formula	symmetry	functional	density of states within about 0.4 eV of the Fermi energy [states/eV per atom]
Fe3SSe2	P4/nmm	rev-vdW-DF2	0.719
HfTi6N7	C2/m	r2SCAN	0.394